Computed values

## τ-Co23B6, neutral C interstitial, Co-rich limit, 29-atom supercell
PET-OMat-S (machine-learned potential) results
formation enthalpy: 1.07 eV

## Pt3Al (space group I4/mcm), neutral Al vacancy, 32-atom cell, Pt-rich
PET-OMAD-S (machine-learned potential) results
remark: doubtful
formation enthalpy: 0.88 eV